- La3Si (space group P4_2/n, #86): PBEsol density 6.34 g/cm³, energy above competing phases 9 meV/atom, states at Fermi level 1.10 per eV per atom
- Nb3Be2B4(112) slab (space group C2/m, #12): r²SCAN work function 4.48 eV
- In4As3P (space group Pmm2, #25), lithium interstitial: the study of a defect (r²SCAN+rVV10, against HSE06's band edges) defect's formation energy in mid-gap, under the growth that favours it -0.19 eV, interstitial's formation energy in mid-gap, from its element -1.12 eV
- CaHfN2 (space group R-3m, #166): r²SCAN, quasi-harmonic to first order mean linear thermal expansion at 300 K by r2SCAN 8.7 10⁻⁶/K, mean linear thermal expansion from 300 to 1000 K by r2SCAN 9.9 10⁻⁶/K, mean Grüneisen parameter at 300 K by r2SCAN 1.85, thermal pressure coefficient at 300 K by r2SCAN 4.64 MPa/K
- BiCuP2Te6(0001) slab (space group R-3, #148): the study of adsorption in HSE06 (starting from r²SCAN+rVV10's structures) (remark: at this coverage) adsorption energy of H by HSE06 0.72 eV
- La3InTe6 (space group Cmc2_1, #36): r²SCAN+rVV10 density 5.88 g/cm³, energy above competing phases 40 meV/atom, cohesive energy 4.52 eV/atom
- PrRh2Ge2 (space group I4/mmm), (105) surface: r²SCAN work function 3.81 eV
- Ti6Rh7Al16 (space group Fm-3m, #225): r²SCAN volume 15.1 Å³/atom
- V3Si2O8 (space group P2_1/c, #14), neutral silicon monovacancy, in the silicon-rich limit: r²SCAN defect formation energy 3.14 eV
- D022 TaGa3: r²SCAN energy of formation -0.20 eV/atom
- dizirconium carbide(0001) slab (space group P-3m1, #164): r²SCAN surface energy 1.58 J/m2
- La2N (space group R-3m), (10-17) surface: r²SCAN+rVV10 surface energy 0.84 J/m2
- Cu3VO6 (space group Cmc2_1, #36): r²SCAN (remark: without LO-TO splitting) top optical phonon 940 cm-1
- Sr4Zr4O11 (space group Pm, #6): the study of doping limits (r²SCAN, against HSE06's band edges) n-type doping limit below the conduction-band bottom 0.093 eV, p-type doping limit above the valence-band top 0.20 eV
- MgZr2N3(10-1) slab (space group C2/m, #12): r²SCAN work function 2.18 eV
- LiScTeSe (space group P3m1, #156): HSE06 calculated least direct gap 2.37 eV, calculated band gap with spin-orbit coupling 1.53 eV
- CeRuAl(001) slab (space group Pnma, #62): r²SCAN surface energy 1.32 J/m2
- Ti3MoNi (space group Cmcm, #63): r²SCAN shear modulus 72 GPa, Young's modulus 187 GPa
- Ba4Sr3Zn (space group P4/mmm): r²SCAN+rVV10 energy of formation -0.05 eV/atom
- Zr2CoSi2(20-1) slab (space group C2/m, #12): RPBE adsorption energy of H by RPBE -0.495 eV
- Mn2Fe3Ge(116) slab (space group I4_1/amd, #141): r²SCAN surface energy 1.76 J/m2
- Sr2CdO3 (space group C2/c, #15): r²SCAN energy of formation -2.30 eV/atom
- Ca4Zr3TiO12 (space group I4mm, #107): r²SCAN+rVV10 energy of formation -3.48 eV/atom
- germanium diselenide (space group Fdd2, #43): HSE06+D3 energy of formation -0.28 eV/atom; vs lab value: GeSe2 (phase not stated): formation enthalpy -93.2 kJ/mol (298.15 K)